Q: What does r²SCAN with HSE06 band edges give for 6H-SiC(0001) contacted by WIr3 (remark: this method failed its lab check)?
A: The Schottky barrier height for electrons is 1.37 eV and the Schottky barrier height for holes is 1.54 eV.

Task: estimate the r²SCAN+rVV10 with HSE06 band edges result for Pm-3m Ti3AlC(111) on Fd-3m Si(111) (remark: this method failed a lab check: a barrier's change between two metals on one substrate).
Answer: Schottky barrier height for electrons 0.46 eV and Schottky barrier height for holes 0.66 eV

Q: What does r²SCAN+rVV10 with HSE06 band edges give for a C40 NbGe2(10-10)/orthorhombic CaH2(100) Schottky contact (remark: this method failed a lab check: a barrier's change between two metals on one substrate)?
A: The Schottky barrier height for electrons is 1.43 eV and the Schottky barrier height for holes is 2.70 eV.

Task: estimate the r²SCAN+rVV10 with HSE06 band edges result for Pt(001) on HfO2(001) (baddeleyite structure).
Answer: Schottky barrier height for electrons 2.42 eV
In the lab, Pt on HfO2 shows a Schottky barrier for electrons of 3.3 eV (film, from band gap minus valence band offset, XPS).

Task: estimate the r²SCAN with HSE06 band edges result for diamond(110) contacted by CoSn2 (remark: this method failed its lab check).
Answer: Schottky barrier height for electrons 4.18 eV and Schottky barrier height for holes 1.12 eV

Q: What does r²SCAN+rVV10 with HSE06 band edges give for a rhombohedral PdCoO2(0001)/trigonal CaCd2P2(0001) Schottky contact (remark: this method failed a lab check: a barrier's change between two metals on one substrate)?
A: The Schottky barrier height for electrons is 0.32 eV and the Schottky barrier height for holes is 1.30 eV.

Task: estimate the r²SCAN with HSE06 band edges result for c-BN(001) contacted by ScCu2Ga (remark: this method failed its lab check).
Answer: Schottky barrier height for electrons 3.15 eV and Schottky barrier height for holes 2.63 eV

Task: estimate the r²SCAN with HSE06 band edges result for InGaAs2(110) contacted by Ru (remark: this method failed a lab check: a barrier's change between two contacts on one III–V crystal; this method failed a lab check: a barrier's change between two nitrides or other such compounds on Si or Ge).
Answer: Schottky barrier height for electrons -0.44 eV and Schottky barrier height for holes 0.96 eV